At the r²SCAN-D4//ωB97X-D3(BJ) level, an intermediate of the gas-phase reaction MoCl5 + Si(NH2)3 → MoCl4 + SiCl(NH2)3 (triplet, with both the old and the new bonds, off the path; second reactant: a molecular model of a K centre, which is a threefold Si with an unpaired electron; surface modeled: silicon nitride) (remark: not checked against measurements) shows an enthalpy at 298 K relative to the separated reactants of -255.0 kJ/mol. According to RPBE//rev-vdW-DF2, the reaction CH* → C* + H* on Al-terminated θ-CuAl2(001) has an activation barrier from the adsorbed reactant of 2.26 eV. At the rev-vdW-DF2//r²SCAN+rVV10 level, the reaction SiMe3(NHSiMe3) → hmds* + H* (by N-H scission; SiMe3(NHSiMe3) = hexamethyldisilazane) on bare W(110) (1.13 nm² cell) (remark: r2SCAN+rVV10 missed its lab check on barriers) shows an activation barrier (from the adsorbed state) of 0.67 eV and a transition-state energy (relative to the separated reactants) of -0.07 eV. According to optB88-vdW//r²SCAN+rVV10, the reaction AlMe3 → AlMe2* + Me* (AlMe3 = trimethylaluminium) at a full inhibitor layer of (dimethylamino)trimethylsilane (bound by SiMe3(NMe2) + H* → SiC3H9* + C2H7N; 2.7 per nm²), less one molecule per cell, on a-Al2O3 with a surface OH coverage of 7.2 per nm² (1.11 nm² surface unit cell) (remark: not checked against measurements; one patch of a glass that a learned potential made; the slab has a lower form) has a reaction energy (from the separated reactants to the adsorbed products) of -0.06 eV. At the HISS level, self-trapped holes (a peroxide at charge +2) in amorphous In-Zn oxide (In:Zn = 1:3) (on atoms within a few Å of an O site at the top of the valence band, originally bonded to Zn at 1.93 Å, Zn at 2.03 Å, In at 2.09 Å, Fermi level at the conduction band minimum, against the perfect film) (remark: a learned potential made the glass; not checked against measurements, and a related check on crystals missed; a single hole may be bound too weakly; one site in one model) shows a formation energy (charge +1) of 1.48 eV. At the r²SCAN ΔSCF on r²SCAN+rVV10 geometries level, a C atom (bonded to 3 H and C, and to Ru of the surface) of intact adsorbed acetylacetone (enol) on clean Ru(0001) (adsorbed at an areal density of 0.99/nm²) (remark: not checked against measurements) shows a core-level C 1s binding-energy shift (relative to C bonded to 3 H and C in gaseous Hacac, 1.50 Å from its heavy neighbour, after adding the adsorbate-free surface's work function) of -0.82 eV, an initial-state part of the C 1s shift (relative to C bonded to 3 H and C in gaseous Hacac, 1.50 Å from its heavy neighbour, after adding the adsorbate-free surface's work function) of 2.14 eV and a final-state (screening) part of the C 1s shift (relative to C bonded to 3 H and C in gaseous Hacac, 1.50 Å from its heavy neighbour, after adding the adsorbate-free surface's work function) of -2.96 eV. According to RPBE on r²SCAN geometries, an extra Mo atom in amorphous Ru50Ti50 (relaxed from the largest voids, mean over sites) (remark: the same calculation in r2SCAN missed its lab check; a learned potential made the glass; single hops understate the barrier to diffusion) has a barrier of the easiest single hop of 1.15 eV. At the r²SCAN+rVV10//rev-vdW-DF2 level, the bond scission of adsorbed CH2CH that gives C2H2* and H* on molybdenum (110) (remark: not checked against measurements) shows a reaction energy (each species adsorbed separately) of -1.24 eV. At the r²SCAN+rVV10 on r²SCAN geometries level, cleavage on the (11-20) plane of Si3N4 (P63/m) (β-Si3N4-type structure, a cut that shares one atomic plane's atoms between the two sides, with N outermost on both sides) (remark: not checked against measurements) shows a relaxed work of separation (both faces together, in the 1×1 cell) of 4.78 J/m². According to ωB97M-V//ωB97X-D3(BJ), gaseous GaMe3(SMe2) (name: (dimethyl sulfide)trimethylgallium) has a change in the cation's energy on relaxing from the neutral's geometry of -1.06 eV. According to RPBE, Rh_5 cluster on the clean TiN(100) surface (lowest-lying isomer found, unreacted with the support) (remark: the same calculation in r2SCAN+rVV10 missed its lab check) has a binding energy per atom against isolated adatoms (positive if bound) of 0.68 eV, an energy to detach one atom as an isolated adatom of 1.32 eV, an energy per atom relative to the bulk metal of 1.08 eV, a binding energy per atom against free atoms (positive if bound) of 3.91 eV and an energy to split into adsorbed clusters of 3 and 2 atoms of 1.75 eV. According to B2GP-PLYP-D3(BJ)//ωB97X-D3(BJ), dissociative electron ionisation of an isolated BCl2(AsH3) molecule giving neutral BCl(AsH3), Cl⁺ and 2 outgoing electrons (remark: not checked against measurements; a ligand is only loosely held, with no true bond) has a thermochemical threshold energy at 0 K of 16.79 eV. According to a collision-limit estimate on ωB97M-V//PBE0-D3(BJ), the gas-phase reaction P(NMe2) → P + NMe2 (remark: not checked against measurements) has a log10 of an upper bound on the high-pressure rate constant in s⁻¹ (200 °C) of -15.2, a log10 of an upper bound on the high-pressure rate constant in s⁻¹ (300 °C) of -9.5 and a log10 of an upper bound on the high-pressure rate constant in s⁻¹ (400 °C) of -5.6. According to r²SCAN+rVV10, one Ar atom in Si40O70 model of amorphous SiOₓ with x = 1.75 (remark: not checked against measurements; the glass is a bond-switching model) has a solution energy at the lowest site (from the free gas, negative if bound, median over 5 cells) of -0.28 eV and a solution energy at the lowest site with zero-point energy (from the free gas, negative if bound, median over 5 cells) of -0.27 eV. At the r²SCAN-D4//ωB97X-D3(BJ) level, the gas-phase dissociative electron attachment e⁻ + Si(OMe)3(OtBu) → Si(OMe)3 + OtBu⁻ (remark: not checked against measurements) shows a thermochemical threshold energy at 0 K of 3.36 eV. At the HSE06 ΔSCF on r²SCAN+rVV10 geometries level, a surface Si atom (bonded to H and 2 C, and to O of the adsorbate; 0.3 Å above the adsorbate-free surface's top heavy atom) beside adsorbed atomic O on Si-face 4H-SiC(0001) with 1 ML of H in on-top sites (adsorbed at an areal density of 1.02/nm²) (remark: at best metastable, as a reacted form is lower; a bond of the surface opens) shows a core-level Si 2p3/2 binding energy (from the vacuum level of the adsorbate-free surface, calibrated to one measured line) of 105.70 eV and a core-level Si 2p3/2 binding-energy shift (relative to the substrate's own line) of 0.06 eV. At the LAK on r²SCAN geometries level, an O atom (neighbours Zn at 2.10 Å (which has 4 O), In at 2.15 Å (5 O), In at 2.16 Å (3 O), In at 2.36 Å (6 O); 2.87 Å from the defect) at an O vacancy (charge +1; the missing O was bonded to 2 In and 1 Zn; nearest metals In at 2.0 Å, In at 2.5 Å, Zn at 2.7 Å, Ga at 3.3 Å and In at 3.6 Å) in low-density a-InGaZnO4 (ρ = 4.75 g/cm³) (remark: not checked against measurements; a learned potential made the glass; this form is never the stable one in HSE06) shows an isotropic ¹⁷O hyperfine coupling of -55.5 MHz, a principal ¹⁷O hyperfine value (smallest in size) of -42.8 MHz, a principal ¹⁷O hyperfine value (middle in size) of -42.9 MHz and a principal ¹⁷O hyperfine value (largest in size) of -80.8 MHz. According to HSE06 (relaxed in HSE06), oxygen interstitial (O_i) in amorphous In-Zn oxide with In:Zn = 5:1 (site that forms a peroxide in charge state 0, with O–In bond lengths of 2.12 and 2.19 Å for one O and 2.18 and 2.42 Å for the other, EF at the CBM, referenced to ½O2) (remark: a learned potential made the glass; not checked against measurements, and a related check on crystals missed; one site in one model) has a formation energy (charge 0) of 0.75 eV and a formation energy (charge -1) of 0.97 eV. At the r²SCAN+rVV10 level, a 2-atom Ir cluster on bare NiSi(010), in the setting Pnma, whose b is the shortest axis (energetically lowest form found, including reactive binding to the surface) (remark: this method missed its lab check; may include a change of the surface itself; it reacts with the surface, and a lower structure may well be missing; the thin slab distorts; the surface is metastable, as it has a lower form) shows a binding energy per atom against isolated adatoms (positive if bound) of -0.07 eV, an energy per atom relative to the bulk metal of -0.61 eV and a binding energy per atom against free atoms (positive if bound) of 8.19 eV. According to rev-vdW-DF2, the reaction CH2NC* → CH2* + CN* on Mo/N-terminated β-Mo2N(001) (remark: this method missed its lab check; the program warned about an electronic state) has an activation barrier from the adsorbed reactant of 1.18 eV. According to ωB97M-V//ωB97X-D3(BJ), the gas-phase dissociation GaMe(iBu)⁻ → GaMe + iBu⁻ (remark: not checked against measurements) has a dissociation energy at 0 K of 2.24 eV. According to r²SCAN+rVV10, the removal of one surface atom as GeBr4(g) on originally adsorbate-free Ge(100) with buckled dimer rows in p(2×2) order, with 6.3 Br nm⁻² added by adsorption (surface unit cell of 1.28 nm²) (remark: not checked against measurements; an upper bound) has a removal energy (at the easiest site found, with any ligands taken from the surface) of 5.20 eV. According to ωB97X-D3(BJ), the gas-phase reaction HfI4 + cyclo[OSiH2OSiH2] → Hf(OSiH2OSiH2I)I3 (second reactant: a molecular model of a siloxane ring of two Si; surface modeled: silica) has an activation entropy at 298 K and 1 bar (from separated reactants, singlet path) of -156.8 J/(mol K) and a zero-point contribution to the activation enthalpy (from separated reactants, singlet path) of 2.4 kJ/mol. According to r²SCAN, an O atom (bonded to 3 In and 1 Zn; 3.43 Å from the defect) at an O vacancy holding one H (charge +1; as H on metal; the missing O was bonded to 2 In and 1 Zn; nearest metals In at 2.0 Å, Zn at 2.1 Å, In at 2.1 Å, Ga at 3.5 Å and In at 3.5 Å) in amorphous 4:2:3 indium-gallium-zinc oxide (remark: such values missed their lab check; a learned potential made the glass) has a quadrupole coupling C_Q of ¹⁷O of 2.31 MHz and a field-gradient asymmetry η of 0.82. At the r²SCAN+rVV10 level, In-doped 180° (010) domain wall (In on the Hf site) in the polar orthorhombic Pca2_1 phase of Hf0.5Zr0.5O2 (with tetragonal displacements inverted across the wall and no slip of the polar layers, giving local Pbca order, alternating cation planes normal to c, charge state -1, defect occupying (0, 0, 0) in reduced coordinates of the nonpolar parent, 53 Å² of wall per defect, wall motion taking oxygen across the cation plane) (remark: not checked against measurements) shows a barrier for the same area of wall without the defect of 0.743 eV. According to scalar-relativistic PBE0, an isolated Te⁰–Cs⁰ atom pair (lowest unrestricted SCF solution located) (remark: unlike r2SCAN's) has a net number of unpaired spins (0.6 Å apart) of 3. According to a mean-field microkinetic model on rev-vdW-DF2 (worse than guessing on published processes), three-step thermal ALD of TiAl on the aluminum-terminated (110) surface of γ-TiAl with Ti(N(CH3)2)4, AlCl3 and H2 dosed in that order (doses: 10 Pa for 2 s then 100 Pa for 10 s then 100 Pa for 10 s, with 5 s purges) (remark: this model missed its lab check; the model has no sink for the precursor's carbon, so any that stays limits growth; saturation is unsure, as dense layers rebuild the surface; etching, with solid C favoured; that may be false, as this functional puts deposition too far uphill; the amount may depend on the film's assumed reach) has a net Al growth per cycle (400 °C) of -7.5 atoms/nm² and a net Ti growth per cycle (400 °C) of -7.5 atoms/nm². At the scalar-relativistic MP2 level, an isolated Ru⁰–Ba⁰ atom pair (lowest-energy electronic solution found, vs. two non-interacting atoms) (remark: not checked against measurements; far from CCSD(T), as second order isn't enough) shows an interaction energy (1.6 Å apart) of 10.46 eV, an interaction energy (1.8 Å apart) of -0.143 eV, an interaction energy (2 Å apart) of -3.798 eV and an interaction energy (2.2 Å apart) of -4.204 eV. According to TASK on r²SCAN geometries, 3C-SiC:Al (F-43m, 1.56% of Si sites, [Al] = 7.6×10²⁰ cm⁻³) (non-SOC calculation, ordered array of neutral impurities, host at its undoped r2SCAN lattice constants) (remark: not checked against measurements) has a Fermi level below the valence band edge of 0.092 eV and a Fermi level below the conduction band edge of 2.055 eV. At the ωB97X-D3(BJ) level, the reactant complex of the gas-phase oxidative addition Ir(Me-amd)(CO) + NH3 → IrH(Me-amd)(NH2)(CO) (singlet; Me-amd: N,N'-dimethylacetamidinate) shows a N-H distance (bond that the reaction breaks) of 1.02 Å, a N-H Mayer bond order (bond that the reaction breaks) of 0.97, a Ir-N distance (bond that the reaction forms) of 2.12 Å, a Ir-N Mayer bond order (bond that the reaction forms) of 0.52, a Ir-H distance (bond that the reaction forms) of 2.65 Å and a Ir-H Mayer bond order (bond that the reaction forms) of 0.00. At the r²SCAN + T-matrix and Boltzmann transport level, tantalum replacing boron (Ta_B) in c-boron nitride (charge state +2, free-carrier scattering neglected, defect concentration 1 × 10²⁰ cm⁻³) (remark: this method missed its lab check on dopants that give free carriers; the defect's scattering is probably a little low) shows a mean phonon-defect scattering rate from the force-constant change alone (3 THz) of 1.1 ns⁻¹, a mean phonon-defect scattering rate from the force-constant change alone (4 THz) of 4.0 ns⁻¹, a mean phonon-defect scattering rate from the force-constant change alone (6 THz) of 31 ns⁻¹, a mean phonon-defect scattering rate from the force-constant change alone (8 THz) of 200 ns⁻¹, a mean phonon-defect scattering rate from the force-constant change alone (12 THz) of 240 ns⁻¹ and a mean phonon-defect scattering rate from the force-constant change alone (16 THz) of 150 ns⁻¹. At the HSE06 on r²SCAN+rVV10 geometries level, tetragonal (P42/nmc) Hf0.5Zr0.5O2 with Ge on 6.25% of the cation sites (clamped to the polar phase's (001) plane at 0% biaxial strain, in its own lowest orientation, one quasi-random Hf15Zr15Ge2O64 cell) (remark: not checked against measurements; the tetragonal cell is distorted, and is tetragonal only on average) shows a calculated band gap (counting any defect levels) of 6.01 eV.